DFT results

Crystal; Space group; System; Theory; Remark; Result
α-Al2O3; R-3c; Hf on Al's site next to N on O's site, charge 0, C1 symmetry, local vibrational mode: the only one; r2SCAN; "the structure may be metastable in r2SCAN; may lie within the host's longitudinal optical band"; "share of the mode's kinetic energy (on the defect's N) 0.65; share of the mode's kinetic energy (on an Al 1.84 Å from the defect's N) 0.05; angle of the motion from the c axis (for the defect's N) 44 degrees"
alpha-quartz silica; P3_221; Si_i center, charge +2, C1 symmetry, local vibrational mode: the 2nd highest of 3 found about its light atoms, mostly of atoms other than the defect's Si, in a phonon gap; r2SCAN; further local modes may be missing; "share of the mode's kinetic energy (on an O 1.61 Å from the defect's Si) 0.30; share of the mode's kinetic energy (on a nearby O) 0.23; share of the mode's kinetic energy (on an O 2.00 Å from the defect's Si) 0.12; share of the mode's kinetic energy (on a nearby Si) 0.07; share of the mode's kinetic energy (on the defect's Si) 0.06"
silicon-I; -; Ge_Si-C_i pair, charge 0, Cs symmetry, local vibrational mode: the highest of 2; r2SCAN; -; "share of the mode's kinetic energy (on the defect's C) 0.81; share of the mode's kinetic energy (on a Si 1.81 Å from the defect's C) 0.08; share of the mode's kinetic energy (on a Si 1.80 Å from the defect's C) 0.06; share of the mode's kinetic energy (on a Si 1.73 Å from the defect's C) 0.05; angle of the motion from a ⟨111⟩ direction (for the defect's C) 12 degrees"
monoclinic hafnium oxide; -; B_i center, charge +3, C1 symmetry, local vibrational mode: the 3rd highest of 3, mostly of atoms other than the defect's B; r2SCAN; "the structure may be metastable in r2SCAN; may lie within the host's longitudinal optical band"; "share of the mode's kinetic energy (on an O 1.49 Å from the defect's B) 0.41; share of the mode's kinetic energy (on an O 1.52 Å from the defect's B) 0.19; share of the mode's kinetic energy (on an O 1.43 Å from the defect's B) 0.16; share of the mode's kinetic energy (on an O 1.46 Å from the defect's B) 0.12; share of the mode's kinetic energy (on the defect's B) 0.06"
wurtzite GaN; P63mc; Li on Ga's site, charge 0, Cs but nearly C3v symmetry, local vibrational mode: the 3rd highest of 5, mostly of atoms other than the defect's Li, in a phonon gap; r2SCAN; -; "share of the mode's kinetic energy (on an N 2.16 Å from the defect's Li) 0.63; share of the mode's kinetic energy (on an N 2.10 Å from the defect's Li) 0.08; share of the mode's kinetic energy (on a nearby Ga) 0.06; share of the mode's kinetic energy (on the defect's Li) 0.05"
beta-silicon nitride; P6_3/m; Al_Si-C_Si pair, charge -1, Cs symmetry, local vibrational mode: the 2nd highest of 2, in a phonon gap; r2SCAN; -; "share of the mode's kinetic energy (on an N 1.45 Å from the defect's C) 0.17; share of the mode's kinetic energy (on an N 1.58 Å from the defect's C) 0.17; share of the mode's kinetic energy (on the defect's C) 0.16; share of the mode's kinetic energy (on a nearby Si) 0.13; share of the mode's kinetic energy (on an N 1.56 Å from the defect's C, the higher in share of 2 such) 0.04; share of the mode's kinetic energy (on an N 1.56 Å from the defect's C, the lower in share of 2 such) 0.04"
4H-SiC; P63mc; C on Si's site next to Ge on Si's site, 4H polytype, charge 0, Cs symmetry, local vibrational mode: the highest of 4, mostly of atoms other than the defect's C, in a phonon gap; r2SCAN; -; "share of the mode's kinetic energy (on a C 1.69 Å from the defect's C) 0.21; share of the mode's kinetic energy (on a C 1.66 Å from the defect's C) 0.16; share of the mode's kinetic energy (on a C 1.68 Å from the defect's C, the higher in share of 2 such) 0.14; share of the mode's kinetic energy (on a C 1.68 Å from the defect's C, the lower in share of 2 such) 0.13"